Simulation summary

DFT (r2SCAN) predicts that Ba7Ga3O2 (Cmmm) (remark: without LO-TO splitting) has a top optical phonon of 265 cm-1.

PET-MAD-S 1.6 (machine-learned potential) gives ordered InP0.8Sb0.2 (I-4m2) (-0.75% [001] uniaxial strain) a volume of 27.3 Å³/atom.

DFT (PBEsol) gives Cd2Hg2MgTe5 (I-4m2) (-1% [001] uniaxial strain) a volume of 34.3 Å³/atom.

OFR2 predicts that Se6Sn2Ti (R-3) (cell parameters taken from TiSn2S6) has a density of states within about 0.2 eV of the Fermi level of 0.269 states/eV per atom.

r²SCAN+rVV10 gives S4VW (Cm) (remark: doubtful: it includes the strain energy of another functional's geometry) an energy of formation of -1.01 eV/atom.

DFT (r2SCAN) predicts that Lu2Se7Si2 (C2/m) has a density of 5.250 g/cm³, a mean distance to the nearest neighbour of 2.355 Å, a lattice constant a of 9.054 Å, a lattice constant b of 11.17 Å, a lattice constant c of 6.141 Å and a β of the conventional cell of 102.3 °.

DFT (PBEsol) predicts that Au2BRh4Sc2 (I4/mmm) has a volume of 14.6 Å³/atom.

MACE-MPA-0 (machine-learned potential) gives Nb2O12Y5 (C2/m) a shear modulus (Hill average) of 59.85 GPa, a Young's modulus (Hill average) of 158.3 GPa, a Poisson's ratio (Hill average) of 0.323, a longitudinal speed of sound in a polycrystal of 6.606 km/s, a transverse speed of sound in a polycrystal of 3.381 km/s and an elastic Debye temperature of 471.0 K.